According to r2SCAN meta-GGA, the (100) CsCl-type ScRh surface (Sc termination above Rh and, on the other side, Rh termination above Sc) has a mean E_surf of 2.36 J m-2 and a mean direction-averaged surface stress (tensile positive) of -0.1 N/m.
According to r2SCAN meta-GGA, hole self-trapping in MgAs₂ in I4₁22, no. 98 (remark: no self-trapped carrier was found) has a self-trapping energy EST of 0.00 eV.
According to PBE0, a defect pair of substitutional Al on the Ga site and substitutional Be on the Ga site in beta-gallium oxide has a (+/0) donor level above the valence band of 0.96 eV and a (0/-) acceptor level above the valence band of 1.60 eV.
At the r2SCAN meta-GGA level, the (10-10) WC-type ruthenium monoboride surface (B termination above Ru) shows an E_vac − EF of 5.01 eV.
According to r2SCAN with HSE06 band edges, Sr on Ag's site in CaAgScS3 in P21/m (in the growth that favours it most) has a formation energy (EF = Eg/2) of 2.96 eV.
At the r2SCAN with HSE06 band edges level, O on F's site in AgSO3F in P21 (site 2a at 0.26 0.12 0.53, in the growth that favours it most) (remark: further charges may be stable) shows an energy of formation for net charge 0 with the electron chemical potential at the VBM of -0.03 eV and an energy of formation for net charge -1 with the electron chemical potential at the VBM of 1.95 eV.
According to HSE06 hybrid DFT, substitutional Sr on the Ag site in AgZn₂InS₄ in I-42m, no. 121 has a (+/0) donor level above the valence band of 2.15 eV and a (+/0) donor level below the conduction band of 0.03 eV.
At the r2SCAN meta-GGA level, the (0001) DyZnPO surface in R-3m, no. 166 (Zn termination above P, from the bulk band edges) (remark: 4f levels left out) shows an ionization energy of 4.37 eV.
According to r2SCAN meta-GGA, the (0001) SrCo₂Al₉ surface in P6/mmm, no. 191 (6 Al termination above SrCo₂Al₃) has an E_vac − EF of 4.56 eV.
At the r2SCAN meta-GGA level, a random alloy of YNb0.5Ta0.5O4 in C2/c shows an enthalpy of mixing of 0.3 meV/atom, a solid-solution interaction parameter W of 0.007 eV per shared site, a theoretical density of 6.53 g/cm^3 and a relative volume deviation from Vegard's law of 0.0 %.
At the r2SCAN meta-GGA level, the (001) surface of TbCo2Si2 in I4/mmm (ending in half a plane of Tb over Si) shows a surface energy per unit area of 1.94 J m-2.
At the r2SCAN with HSE06 band edges level, substitutional Sr on the Ag site in AgMgVO₄ in Pnma, no. 62 (remark: further charges may be stable) shows a (+/0) donor level above the valence band of 2.62 eV and a (+/0) donor level below the conduction band of 1.19 eV.
At the DD-RSH-CAM level, antisite Sn on the Zn sublattice in inverse spinel zinc orthostannate in Imma, no. 74 (crystallographic site 4c, frac. coords. [0.25, 0.25, 0.25]) (remark: further charges may be stable) shows a (2+/+) double donor level above the valence band of 4.20 eV, a (2+/+) double donor level below the conduction band of 0.11 eV, a (+/0) donor level above the valence band of 4.28 eV and a (+/0) donor level below the conduction band of 0.03 eV.
According to r2SCAN with HSE06 band edges, substitutional Cl on the S site in CuNbS₃ in Pnma, no. 62 (crystallographic site 4c, frac. coords. [0.42, 0.25, 0.1]) (remark: further charges may be stable) has a no. of unpaired e⁻ (charge +1) of 0.00 and a no. of unpaired e⁻ (charge 0) of 1.
At the r2SCAN meta-GGA level, the (10-11) surface of Sr2Ni3CuSi2 in P3m1 (ending in Ni over Cu) shows an E_vac − EF of 3.39 eV.
According to r2SCAN meta-GGA, the (311) spinel CuFeCr₄S₈ surface (S (out of 3 S) termination above Cr, 3 S, S and Cu, from the bulk band edges) has a CBM depth below vacuum of 5.57 eV.